DFT results

YInTe2Cl2, sheet | GGA-PBEsol | hole eff. mass (directional harmonic avg.) 0.742 mₑ
Nb2Pd3Se8 in Pbam, No. 55 | BLYP (remark: doubtful) | hole eff. mass (directional harmonic avg.) 0.795 mₑ
GaCu2ScO4 in C2/m, No. 12 | r²SCAN (remark: doubtful) | hole eff. mass (directional harmonic avg.) 3.972 mₑ
HfPtS4 in P2/m | rev-vdW-DF2 | hole eff. mass (directional harmonic avg.) 0.582 mₑ
Ga2InP3 in P3m1, No. 156, under biaxial strain of +1% in the (0001) plane | GGA-PBEsol | hole eff. mass (directional harmonic avg.) 0.183 mₑ | total energy per atom referenced to zero strain 2.092 meV atom⁻¹ | average in-plane stress (σxx + σyy)/2 (tensile > 0) 1.608 GPa
TaBiBa2O6 in R-3, No. 148, uniaxial strain ∥ [0001]: +2% | GGA-PBEsol | hole eff. mass (directional harmonic avg.) 0.400 mₑ | total energy per atom referenced to zero strain 2.286 meV atom⁻¹ | σ_uniaxial (tensile > 0) 2.409 GPa
Be5S4Te in I-4m2, No. 119 | GGA-PBE | hole eff. mass (directional harmonic avg.) 0.459 mₑ
LiBSiO4 in I-4, No. 82, using the LiBGeO4 cell parameters | GGA-PBE (remark: doubtful) | hole eff. mass (directional harmonic avg.) 2.529 mₑ
HfCl4 in P2/c, No. 13, uniaxial strain ∥ [001]: +1%, transverse dimensions constant | PBE+D3(BJ) (remark: doubtful) | hole eff. mass (directional harmonic avg.) 1.754 mₑ
Li5AuCl6 in R3, No. 146 | LDA (remark: doubtful) | hole eff. mass (directional harmonic avg.) 3.485 mₑ
cubic CdRbF3, sheared by +1.5% between the [001] and [110] axes | TPSS (remark: doubtful) | hole eff. mass (directional harmonic avg.) 1.038 mₑ
In2Cd3SiO8 in Cm, No. 8, under biaxial strain of +1% in the (100) plane | GGA-PBE (remark: doubtful: the gap is so narrow that the bands may be inverted) | hole eff. mass (directional harmonic avg.) 4.366 mₑ
AlGaO3 in R32, No. 155, using the InAlO3 cell parameters | LDA (remark: doubtful) | hole eff. mass (directional harmonic avg.) 1.662 mₑ
NaKCl2 in P-3m1, No. 164 | LDA | hole eff. mass (directional harmonic avg.) 1.204 mₑ
In2Ga3P2As3 in Imm2, at 2 GPa | r²SCAN | hole eff. mass (directional harmonic avg.) 0.153 mₑ
CsBrF in I4/mmm, No. 139, under biaxial strain of +0.75% in the (001) plane | GGA-PBE (remark: doubtful) | hole eff. mass (directional harmonic avg.) 3.078 mₑ